compound, symmetry, case, theory, result
Ba5Se4Te, Immm, -, PET-OMat-S+D3(BJ) (machine-learned potential), polycrystalline shear modulus in the Voigt-Reuss-Hill approximation 20.70 GPa; Hill Young's modulus E_H 52.21 GPa; Voigt-Reuss-Hill Poisson ratio ν_VRH 0.261; longitudinal sound speed in the polycrystalline material 3.573 km/s; polycrystalline shear wave velocity 2.031 km/s; elastic Debye temperature θ_D 201.0 K
Fr3Cs2HBr4, C2/m, -, DFT (PBEsol), polycrystalline shear modulus in the Voigt-Reuss-Hill approximation 5.56 GPa; Hill Young's modulus E_H 14.25 GPa; highest Gamma-point phonon wavenumber of the calculated cell 434.6 1/cm; Voigt-Reuss-Hill Poisson ratio ν_VRH 0.281; longitudinal sound speed in the polycrystalline material 1.995 km/s; polycrystalline shear wave velocity 1.102 km/s
V₃Au₂, "I4/mmm, no. 139", -, PET-OMat-S (machine-learned potential), polycrystalline shear modulus in the Voigt-Reuss-Hill approximation 42.15 GPa; Hill Young's modulus E_H 116.3 GPa; elastic stiffness coefficient c11 225.4 GPa; elastic stiffness coefficient c12 120.8 GPa; elastic stiffness coefficient c13 141.5 GPa; elastic stiffness coefficient c33 190.1 GPa
cristobalite-like BPO₄, -, -, DFT (PBEsol), polycrystalline shear modulus in the Voigt-Reuss-Hill approximation 59.32 GPa; Hill Young's modulus E_H 131.6 GPa; elastic stiffness coefficient c11 144.5 GPa; elastic stiffness coefficient c12 -38.80 GPa; elastic stiffness coefficient c13 42.90 GPa
MnFe₃, "Pm3̄n, no. 223", -, SevenNet-l3i5 (machine-learned potential), polycrystalline shear modulus in the Voigt-Reuss-Hill approximation 101.4 GPa; Hill Young's modulus E_H 261.2 GPa; elastic stiffness coefficient c11 415.9 GPa; elastic stiffness coefficient c12 99.93 GPa; elastic stiffness coefficient c44 74.81 GPa; highest Gamma-point phonon wavenumber of the calculated cell 277.8 1/cm
GaIn4As3Bi2, R3m, -, PET-MAD-S 1.6 (machine-learned potential), polycrystalline shear modulus in the Voigt-Reuss-Hill approximation 23.25 GPa; Hill Young's modulus E_H 59.96 GPa; elastic stiffness coefficient c11 81.41 GPa; elastic stiffness coefficient c12 31.99 GPa; elastic stiffness coefficient c13 27.15 GPa; elastic stiffness coefficient c33 91.79 GPa
Fe₂Co₂Al, "R3̄m, no. 166", -, EAM (force field), polycrystalline shear modulus in the Voigt-Reuss-Hill approximation 67.35 GPa; Hill Young's modulus E_H 176.0 GPa; elastic stiffness coefficient c11 275.6 GPa; elastic stiffness coefficient c12 109.5 GPa; elastic stiffness coefficient c13 85.89 GPa; elastic stiffness coefficient c33 254.8 GPa
BaZn₂Ni, "R3m, no. 160", -, PET-OMat-S (machine-learned potential), polycrystalline shear modulus in the Voigt-Reuss-Hill approximation 15.92 GPa; Hill Young's modulus E_H 42.45 GPa; elastic stiffness coefficient c11 90.04 GPa; elastic stiffness coefficient c12 44.77 GPa; elastic stiffness coefficient c13 15.87 GPa; elastic stiffness coefficient c33 63.79 GPa
RbInGeBr6, P312, -, PET-OMat-S (machine-learned potential), polycrystalline shear modulus in the Voigt-Reuss-Hill approximation 4.03 GPa; Hill Young's modulus E_H 10.79 GPa; elastic stiffness coefficient c11 22.64 GPa; elastic stiffness coefficient c12 13.49 GPa; elastic stiffness coefficient c13 7.79 GPa; elastic stiffness coefficient c33 10.26 GPa
Ca₂Al₃, "Fdd2, no. 43", -, PET-OMAD-S (machine-learned potential), polycrystalline shear modulus in the Voigt-Reuss-Hill approximation 25.93 GPa; Hill Young's modulus E_H 64.56 GPa; Voigt-Reuss-Hill Poisson ratio ν_VRH 0.245; longitudinal sound speed in the polycrystalline material 5.856 km/s; polycrystalline shear wave velocity 3.405 km/s; elastic Debye temperature θ_D 390.4 K
V4W, R-3m, -, PET-MAD-S 1.6 (machine-learned potential), polycrystalline shear modulus in the Voigt-Reuss-Hill approximation 40.77 GPa; Hill Young's modulus E_H 112.3 GPa; elastic stiffness coefficient c11 204.4 GPa; elastic stiffness coefficient c12 121.4 GPa; elastic stiffness coefficient c13 133.3 GPa; elastic stiffness coefficient c33 196.0 GPa
HfNbMo2C4, Cmmm, -, PET-MAD-S 1.6 (machine-learned potential), polycrystalline shear modulus in the Voigt-Reuss-Hill approximation 132.0 GPa; Hill Young's modulus E_H 342.0 GPa; Voigt-Reuss-Hill Poisson ratio ν_VRH 0.296; longitudinal sound speed in the polycrystalline material 6.864 km/s; polycrystalline shear wave velocity 3.697 km/s; elastic Debye temperature θ_D 552.7 K
GeSSe, "I2₁2₁2₁, no. 24", -, DFT (PBEsol), polycrystalline shear modulus in the Voigt-Reuss-Hill approximation 12.61 GPa; Hill Young's modulus E_H 31.16 GPa; Voigt-Reuss-Hill Poisson ratio ν_VRH 0.236; longitudinal sound speed in the polycrystalline material 3.007 km/s; polycrystalline shear wave velocity 1.768 km/s
W₅Ti₃, "Pm, no. 6", -, MACE-MPA-0 (machine-learned potential), polycrystalline shear modulus in the Voigt-Reuss-Hill approximation 56.25 GPa; Hill Young's modulus E_H 154.4 GPa; Voigt-Reuss-Hill Poisson ratio ν_VRH 0.372; longitudinal sound speed in the polycrystalline material 4.503 km/s; polycrystalline shear wave velocity 2.030 km/s; elastic Debye temperature θ_D 269.6 K
MgScB₄, "Pmmm, no. 47", superlattice period 1 + 1, PET-MAD-S 1.6 (machine-learned potential), polycrystalline shear modulus in the Voigt-Reuss-Hill approximation 136.0 GPa; Hill Young's modulus E_H 309.6 GPa; Voigt-Reuss-Hill Poisson ratio ν_VRH 0.138; longitudinal sound speed in the polycrystalline material 10.06 km/s; polycrystalline shear wave velocity 6.516 km/s; elastic Debye temperature θ_D 997.2 K
In₃GaSb₂As₂, "Cm, no. 8", -, SevenNet-l3i5 (machine-learned potential), "polycrystalline shear modulus in the Voigt-Reuss-Hill approximation 17.10 GPa; Hill Young's modulus E_H 45.23 GPa; highest Gamma-point phonon wavenumber of the calculated cell 210.4 1/cm; Voigt-Reuss-Hill Poisson ratio ν_VRH 0.323; hardness (Vickers, empirical estimate) 2.582 GPa; longitudinal sound speed in the polycrystalline material 3.495 km/s"